DFT results

Crystal	Symmetry	Case	Method	Remark	E_form [eV/atom]
In2Al2PSb3	P-4m2	-	DFT-PBEsol	-	-0.10
RbCrTe2	C2/c, No. 15	-	PET-OMat-S (machine-learned potential)	-	-0.46
Zr3Au5	P4/mmm, No. 123	-	DFT-PBEsol	-	-0.61
HfRhPtZn	I-4m2, No. 119	-	rSCAN	doubtful: it includes the strain energy of another functional's geometry	-0.94
LaZnGa2Al4	P4/mmm, No. 123	-	MACE-MPA-0 (machine-learned potential)	-	-0.31
BaSrInSbO6	F-43m, No. 216	-	DFT-PBEsol	-	-2.21
CaH2Se2	P-3m1, No. 164	-	MS1	doubtful: it includes the strain energy of another functional's geometry	-0.83
BeCd6Te7	R3, No. 146	-	PET-OMAD-S (machine-learned potential)	-	-0.36
Fe4Pt3Ni	Pmmm	-	GAM	-	-0.22
V5Ag7	C2/m	-	DFT-PBEsol	-	0.35
ordered BaCl1.5Br0.5	P-3m1, No. 164	-	RPA@r2SCAN	-	-2.78
SrVSbO6	P-1, No. 2	P-1 order with 33% unlike pairs	revTPSS	doubtful: it includes the strain energy of another functional's geometry	-2.18